Calculated properties

According to RPBE, diffusion of the pair of substitutional Mg and a vacancy on Si sites along the (114)[1-10] symmetric tilt grain boundary in C11b MoSi2 (remark: not checked against measurements; may be too low, as the bulk's cell is small) has a migration barrier in the easiest direction minus the bulk's, plus the segregation energy of -2.21 eV.
According to r²SCAN, diffusion of the Si vacancy along the coincidence interface of tetragonal MoSi2(110) with Ti(0001) (matched at 4:9 surface cells, rotated by 0.1°, Ti strained by 2.8% and 2.5%) (remark: this method missed its lab check; an idealized interface) has a migration barrier in the easiest direction minus the bulk's, plus the segregation energy of 0.28 eV.